Computed values

## O-doped Σ7 (321)[-111] symmetric tilt grain boundary in fcc Rh, one solute atom per 0.81 nm²
r2SCAN meta-GGA results
remark: this method missed its lab check
segregation energy at the most stable site, relative to an interstitial site in bulk Rh (negative = favorable segregation): -1.00 eV